First-principles data

TM gives the (10-10) surface of CrFe3Sb4 (space group P-3m1) (3.4 Å film) a work function of 4.61 eV.
DFT-LDA gives a (100) film of HfPt2Cu (about 8 Å thick ({110} on the underlying tetragonal axes)) a work function of 4.93 eV.
HSE06 hybrid DFT gives the (110) ScAuZnAl surface (space group F-43m, #216) (11.4 Å thick film) a work function of 4.16 eV.
DFT-LDA predicts that the (010) surface of La2CuSn6 (space group Amm2) (8.9 Å film) has a work function of 4.13 eV.
DFT (PBEsol) predicts that a slab model of the (110) surface of Ta₃W (thickness ≈ 9 Å, Re substituted for the outermost W) has a work function of 4.71 eV.
HISS gives the (0001) Y₂Pt₆P surface (space group R-3m, #166) (11.3 Å thick film) (remark: doubtful) a work function of 4.73 eV.
r2SCAN+SOC gives the (010) Sr₂CaAu surface (space group Pnma, #62) (15.5 Å thick film) a work function of 2.53 eV.
DFT (PBEsol) predicts that a slab model of the (100) surface of TaIr₂Ga (t_film ≈ 8 Å, surface ∥ parent {110}_tet, Si replacing the outermost Ga) has a work function of 4.99 eV.
DFT (PBEsol) gives the (001) surface of V2PtNi8 (space group C2/m) (10.8 Å film) a work function of 4.53 eV.
DFT (PBEsol) predicts that the (100) ZrNiGe surface (space group Pnma, #62) (9.8 Å thick film) has a work function of 4.52 eV.
HSE12s gives the (010) HfNb₂MoC₄ surface (space group C2/m, #12) (7.9 Å thick film) a work function of 3.66 eV.
HISS predicts that a slab model of the (110) surface of TiMnIrZn (thickness ≈ 8 Å, Ta substituted for the outermost Ti) (remark: doubtful) has a work function of 4.76 eV.